According to r2SCAN on HSE06 geometries, a complex of substitutional S on the O site and substitutional Li on the Zn site in wurtzite OZn (charge 0, spin 1/2, about Cs symmetry) (remark: this charge is never the stable one) has a net unpaired spin on all lithium atoms combined of 0.02 electrons, a net unpaired spin on all oxygen atoms combined of 0.50 electrons, a net unpaired spin on all sulfur atoms combined of 0.37 electrons and a net unpaired spin on all zinc atoms combined of 0.11 electrons.